Calculated properties

gas-phase ligand exchange ScCp2Cl + AlH3 → ScHCpCl + AlH2Cp
functional: ωB97X-D3(BJ)
interatomic distance R(Sc-H) of the newly created bond in the first product: 1.81 Å
Mayer bond index for the Sc-H bond formed in the first product: 0.96
partial atomic charge (Hirshfeld) on Sc in product 1: 0.53 e
Al-C distance (new bond, second product): 2.23 Å
Mayer bond index for the Al-C bond formed in the second product: 1.88
q(Al) (Hirshfeld, second product): 0.40 e

In-Ga-O in the amorphous phase (In:Ga at. ratio 1:2), In atom (bonded to 6 O at 2.11 to 2.29 Å), quenched, defect-free, sample ID 7
functional: HSE06 on r2SCAN geometries
remark: such values missed their lab check, which had only other elements; a learned potential made the glass
¹¹⁵In nuclear quadrupole coupling constant (C_Q): 112 MHz